[r²SCAN] Co₁₀GeB₃ in No. 225, dilute Ru impurity: heat of solution of Ru = 0.10 eV, heat of solution of Ru at saturation = 0.60 eV, change of volume by one atom of Ru = 4.8 Å³
[r²SCAN] Hf₆Al₂N in No. 225, dilute Ru impurity: heat of solution of Ru = -0.46 eV, heat of solution of Ru at saturation = 1.26 eV, change of volume by one atom of Ru = -3.1 Å³
[r²SCAN] Ti₅MoN₆ in No. 12, dilute Ru impurity: heat of solution of Ru = 1.92 eV, heat of solution of Ru at saturation = 1.99 eV, change of volume by one atom of Ru = -0.2 Å³
[r²SCAN] YHf₃N₄ in No. 194, dilute Ru impurity: heat of solution of Ru = 1.87 eV, heat of solution of Ru at saturation = 1.99 eV, change of volume by one atom of Ru = -3.1 Å³